{"formula": "InBi3Sb2Te9", "sg": "Cm", "xc": "HSEsol+SOC", "computed band gap [eV]": 0.17}
{"formula": "CoCu6Al", "sg": "R-3m", "case": "(11-20) surface, 4.0 Å film", "xc": "HISS", "computed band gap [eV]": 0.00}